First-principles data

hybrid DFT (HSE06) predicts that the Fe interstitial (Feᵢ) in rhombohedral aluminum trifluoride (remark: the guest may have taken a host atom's site; this charge state isn't settled) has a nearest-neighbour Fe–F distance, charge state +3 of 1.84 angstrom, a nearest-neighbour Fe–F distance, charge state -1 of 1.96 angstrom and a nearest-neighbour Fe–F distance, charge state -3 of 2.09 angstrom.